SrHg (Pm-3m) by PBE → electronic density of states near the Fermi level (within about 0.2 eV) 0.658 states/eV per atom, average Fermi velocity 6.151 10⁵ m/s
B2 rhodium aluminide, at 6 GPa by PBEsol → electronic density of states near the Fermi level (within about 0.2 eV) 0.257 states/eV per atom, average Fermi velocity 5.875 10⁵ m/s
MgCu4Sn (F-43m), -2% uniaxial strain along [110] by LDA → electronic density of states near the Fermi level (within about 0.2 eV) 0.149 states/eV per atom
RhAl2Ni (P3m1) by r²SCAN → electronic density of states near the Fermi level (within about 0.2 eV) 0.608 states/eV per atom, average Fermi velocity 3.928 10⁵ m/s
ordered Hf0.25Ti0.75Si (Pm) by r²SCAN → electronic density of states near the Fermi level (within about 0.2 eV) 0.269 states/eV per atom
MoReTe4 (Cm) by rev-vdW-DF2 → electronic density of states near the Fermi level (within about 0.2 eV) 0.413 states/eV per atom
TiW (Pm-3m), +0.5% biaxial strain in the (001) plane by PBE → electronic density of states near the Fermi level (within about 0.2 eV) 1.686 states/eV per atom, average Fermi velocity 4.423 10⁵ m/s, E_strained − E_unstrained 0.571 meV/atom, direction-averaged in-plane stress σip (positive for tension) 0.948 GPa
Ba2MnNiO6 (P4/mmm), +1% uniaxial strain along [110] by PBE → electronic density of states near the Fermi level (within about 0.2 eV) 0.956 states/eV per atom, spin polarization ratio near the Fermi energy 2.40 %, maximum local spin moment 2.408 Bohr magnetons, E_strained − E_unstrained 0.735 meV/atom, uniaxial tensile stress (negative in compression) 1.827 GPa
LaIrSi3 (I4mm) by RPBE → electronic density of states near the Fermi level (within about 0.2 eV) 0.330 states/eV per atom
molybdenum ditelluride, two-dimensional (2D) nanosheet, +6% biaxial strain in its plane by PBE → electronic density of states near the Fermi level (within about 0.2 eV) 0.417 states/eV per atom, E_strained − E_unstrained 80.76 meV/atom, avg. in-plane σ2D (tension > 0) 4.920 N/m
FeCoPt2 (F-43m) by r²SCAN → electronic density of states near the Fermi level (within about 0.2 eV) 0.790 states/eV per atom, average Fermi velocity 3.766 10⁵ m/s, spin polarization ratio near the Fermi energy -58.69 %, maximum local spin moment 3.292 Bohr magnetons
Pb2Si3C3Sn2 (P3m1) by rVV10 → electronic density of states near the Fermi level (within about 0.2 eV) 0.373 states/eV per atom
NbBGe2 (R3m) by PBEsol → electronic density of states near the Fermi level (within about 0.2 eV) 0.324 states/eV per atom, average Fermi velocity 6.645 10⁵ m/s
LaPd2Ge2 (I4/mmm), at 8 GPa by PBE → electronic density of states near the Fermi level (within about 0.2 eV) 0.516 states/eV per atom
Fe2Si (P63/mmc) by r²SCAN (remark: doubtful: the average over energy may be far from the value at the Fermi level itself, and can even change the other way) → electronic density of states near the Fermi level (within about 0.2 eV) 0.730 states/eV per atom, spin polarization ratio near the Fermi energy -51.53 %
Ni3Sn2Sb2 (C2/m), -1% biaxial strain in the (100) plane by optB88-vdW → electronic density of states near the Fermi level (within about 0.2 eV) 0.473 states/eV per atom, E_strained − E_unstrained 1.601 meV/atom, direction-averaged in-plane stress σip (positive for tension) -1.287 GPa